Computed values

Calculations on Al1 Ga2 P1 Sb2 in Imm2 with RS-DDH yield a calculated minimum direct band gap of 0.745 eV.

With SCAN, we obtain for ordered Ta0.5Nb0.5As2 in Cm (remark: doubtful: it includes the strain energy of another functional's geometry) an E_form of -0.55 eV/atom.

With BLYP, we obtain for Ti2GaN in P63/mmc (remark: doubtful: it includes the strain energy of another functional's geometry) an E_form of -1.23 eV/atom.

Calculations on Li2 Nb1 O6 Ta1 in Amm2 (under biaxial strain of -0.5% in the (001) plane) with r²SCAN yield a strain energy per atom of 0.322 meV per atom and an average in-plane stress (tensile positive) of -0.740 GPa.